DFT results

The neutral V_F defect (2-fold site) in AlTlF4 in I4/mcm (24-atom cell, from the pure elements) was studied in LDA (remark: doubtful: it includes the strain energy of another functional's geometry), where its defect formation enthalpy ΔH_f equals 6.94 eV. Within LDA, the neutral V_B defect (site 3 of 3) in Al2B3N5 in R3m (40-atom cell) is found to have a calculated largest energy gap near the Fermi level of 1.804 eV and a calculated highest occupied to lowest unoccupied eigenvalue gap of 0.000 eV. TiHfSi3Ge in Cm was studied in optB88-vdW, where its density of electronic states g(E) within roughly 0.4 eV on either side of the Fermi level equals 0.307 states/eV per atom. Ti2HfZrO8 in P-1 was studied in SCAN (remark: doubtful: it includes the strain energy of another functional's geometry), where its formation energy per atom equals -3.59 eV/atom. The Cd_Al defect in AlIn3P4 in P-42m (under -2.4% of biaxial strain in the (001) plane, 1 in 4) was studied in LDA (remark: doubtful: it includes the strain energy of another functional's geometry), where its energy of substitution equals 1.76 eV. A nanosheet of Bi2Sb2SeTe5 in Pm (1 layer) was studied in r2SCAN+D3(BJ), where its energy of cleavage equals 0.31 J m-2. Within r²SCAN, the (11-20) surface of TiHf2CN2 in P3m1 (4.7 Å film) is found to have a γ_surf of 3.44 J m-2. Within r²SCAN, the neutral V_W defect (next to 4 Mo and 4 W) in Mo3W4 in I4/mmm (35-atom cell) is found to have a density of electronic states g(E) within roughly 0.4 eV on either side of the Fermi level of 0.518 states/eV per atom. The (1 0 0) surface of Al2NiNb in I-4m2 (3.8 Å film) was studied in PBE, where its ⟨d_NN⟩ equals 2.538 Å, its film thickness (nucleus to nucleus) equals 2.754 Å and its closest atom–atom distance equals 2.487 Å. Within LDA, a neutral Fe-on-In antisite in InFeO3 in P63/mmc (30-atom cell) is found to have a density of electronic states g(E) within roughly 0.4 eV on either side of the Fermi level of 0.600 states/eV per atom, a spin polarisation near the Fermi level of -70.64 %, a total magnetization of the cell of 16.41 Bohr magnetons and a highest spin moment of any atom of 2.277 Bohr magnetons. The (110) surface of HgTe in F-43m (11.5 Å film) was studied in PBEsol, where its ionization energy equals 4.85 eV. Experiment gives HgTe (F-43m) an ionisation energy of 5.5 eV (photoelectric threshold). PbSnSe2 in P4/mmm was studied in AM05, where its average volume per atom equals 27.6 A^3/atom. Within RPBE, In2TeS in Pmn21 is found to have a directionally averaged hole effective mass (harmonic mean) of 0.408 m_0. Within PBEsol, NiAs-type CuSn is found to have a density of electronic states g(E) within roughly 0.2 eV on either side of the Fermi level of 0.312 states/eV per atom and an average Fermi velocity of 11.32 10⁵ m/s. NbTiSi4 in Amm2 was studied in LAK, where its density of electronic states g(E) within roughly 0.4 eV on either side of the Fermi level equals 0.366 states/eV per atom. Within r²SCAN, the neutral V_N defect in TiN in I4/mmm (under +0.75% of biaxial strain in the (001) plane, 54-atom cell, Ti-rich) (remark: doubtful) is found to have a defect formation enthalpy ΔH_f of -0.79 eV. Within r²SCAN, TiHf3C2N2 in P4mm is found to have a density of electronic states g(E) within roughly 0.4 eV on either side of the Fermi level of 0.220 states/eV per atom. Within rev-vdW-DF2, a nanosheet of 3R-NbS2 (1 layer) is found to have a formation energy per atom of -1.14 eV/atom. InAl3Sb3N in R3m was studied in rev-vdW-DF2, where its density of electronic states g(E) within roughly 0.4 eV on either side of the Fermi level equals 0.355 states/eV per atom and its ΔH_mix relative to In4Sb3N (P-43m) and Al4Sb3N (P-43m) equals -9.584 meV per atom. Within r²SCAN, the neutral V_Ta defect in MoWTa in I4mm (27-atom cell) is found to have an average outward displacement of the defect's nearest neighbors of -0.034 Å and a maximum host-atom displacement of 0.039 Å. Within r²SCAN, the neutral V_Sc defect (site 2 of 3) in Al3Sc5N8 in C2/m (32-atom cell, from the pure elements) is found to have a defect formation enthalpy ΔH_f of 9.17 eV. Within PBE, the (1 0 0) surface of TiHfN in Pmn21 (4.7 Å film) is found to have a calculated energy gap of 0.00 eV. Within r2SCAN+D3(BJ), the (11-20) surface of SnInAg in P3m1 (5.2 Å film) (remark: doubtful) is found to have a density of electronic states g(E) within roughly 0.2 eV on either side of the Fermi level of 0.358 states/eV per atom. Within RPBE, the (1 0 0) surface of Pt2GeSi in Pmn21 (7.3 Å film) (remark: doubtful: it includes the strain energy of another functional's geometry) is found to have a γ_surf of 1.09 J m-2.